DFT results

Formula & Symmetry & Case & expt. & Theory & Result \\
\hline
CaYS₂ (calcium yttrium sulfide) & P4/mmm, tetragonal & - & - & DFT (r2SCAN) & cell parameter a 3.949 angstrom; cell length c 5.596 angstrom; density ρ 3.675 g/cc; average nearest-neighbor distance ⟨d_NN⟩ 2.792 angstrom; min. internuclear distance 2.792 angstrom \\
Hf-Fe-In compound Hf₂FeIn & P4/mmm, tetragonal & - & - & DFT (PBEsol) & cell parameter a 3.026 angstrom; cell length c 7.881 angstrom \\
Cs₃ReO₄ (cesium rhenium oxide) & Imm2, orthorhombic & Re-site Cr, 1-in-4 replacement & - & hybrid DFT (HSE06) & cell parameter a 6.566 angstrom; lattice constant b 9.452 angstrom; cell length c 6.529 angstrom; average bond length at the dopant site (4 nearest neighbors) 1.695 angstrom; relative change in mean atomic volume -0.677 % \\
delafossite silver aluminium oxide & R3̄m, rhombohedral & O-site P, 1-in-26 replacement & - & DFT (r2SCAN) & cell parameter a 2.897 angstrom; cell length c 18.70 angstrom; average bond length at the dopant site (4 nearest neighbors) 2.336 angstrom; relative change in mean atomic volume 2.941 % \\
Sr-Pd-Ag compound Sr₂PdAg & P4/mmm, tetragonal & - & - & DFT (r2SCAN) & cell parameter a 3.776 angstrom; cell length c 7.683 angstrom; density ρ 5.906 g/cc; average nearest-neighbor distance ⟨d_NN⟩ 3.256 angstrom; min. internuclear distance 3.222 angstrom \\
InAl5N6 & P3m1 & C substituting for N (site 2 of 6), 16.7% C & - & DFT (PBEsol) & cell parameter a 3.177 angstrom; cell length c 15.84 angstrom; average bond length at the dopant site (4 nearest neighbors) 2.001 angstrom; relative change in mean atomic volume 2.588 % \\
ordered Mg₀.₂₅Cd₀.₅Zn₀.₂₅Te & Pmm2, orthorhombic & Mg-site Na, 1-in-4 replacement & - & DFT (r2SCAN) & cell parameter a 4.534 angstrom; lattice constant b 9.181 angstrom; cell length c 6.424 angstrom; average bond length at the dopant site (4 nearest neighbors) 2.961 angstrom; relative change in mean atomic volume 0.948 % \\
orthorhombic copper germanium selenide & - & - & a = 5.589, c = 5.485 Å (298 K, on the paper's own axes), density = 5.57 g/cm³ & DFT (r2SCAN) & cell parameter a 3.986 angstrom; lattice constant b 11.73 angstrom; cell length c 5.541 angstrom; density ρ 5.600 g/cc; average nearest-neighbor distance ⟨d_NN⟩ 2.386 angstrom; min. internuclear distance 2.375 angstrom \\
Pt-Ni-Cu-Al compound Pt₂Ni₃CuAl₆ & Cm, monoclinic & Pt-site Ga (next to 8 Al, 1 Cu, 4 Ni and 1 Pt), 1-in-6 replacement & - & DFT (r2SCAN) & cell parameter a 12.52 angstrom; lattice constant b 4.166 angstrom; cell length c 7.273 angstrom; average bond length at the dopant site (14 nearest neighbors) 2.755 angstrom; relative change in mean atomic volume 0.305 % \\
Ti-W compound TiW₂ & Fd3̄m, cubic & - & - & DFT (r2SCAN) & cell parameter a 7.449 angstrom \\
Ba₂TiSnO₆ (barium titanium tin oxide) & Pmm2, orthorhombic & - & - & DFT (PBEsol) & cell parameter a 4.049 angstrom; lattice constant b 8.051 angstrom; cell length c 4.100 angstrom \\
FrIBrCl & R3m, rhombohedral & - & - & DFT (r2SCAN) & cell parameter a 6.579 angstrom; cell length c 12.79 angstrom \\